At the HSE06 level, an O vacancy near the interface of amorphous Al2O3 on bixbyite In2O3(001) (4.0 Å into the amorphous Al2O3 from interface 1, at a site bonded to 3 Al) (remark: one site in one model; one charge is only metastable; includes a wider rearrangement of the stack; not converged with the cell's size; a lower structure may be missing; this method missed its lab check; includes rebonding) shows a vertical level above valence band of bixbyite In2O3 (charge +1 to +2) of 0.77 eV, a Franck-Condon shift in the final state of the +1 → +2 charge transition of 3.46 eV and a total mass-weighted displacement, +2/+1 of 17.7 amu^½ Å.